DFT results

compound; symmetry; theory; remark; result
Ge5PbSi2; No. 25; HISS; doubtful; calculated minimum direct band gap 0.851 eV
CGePb8; No. 160; r2SCAN+rVV10; -; N(E) within ~0.2 eV of E_F 0.320 states/eV per atom
GeS6TiZr; No. 156; HSE06+D3(BJ); -; "calculated minimum direct band gap 1.271 eV; reciprocal of the direction-averaged inverse hole effective mass 0.525 m_0; VRH shear modulus G 34.43 GPa; VRH Young's modulus 83.39 GPa; stiffness matrix element C11 163.3 GPa; stiffness matrix element C12 38.57 GPa"
lithium niobite (LiNbO2); -; DFT-HSE06; -; calculated band-gap energy 2.43 eV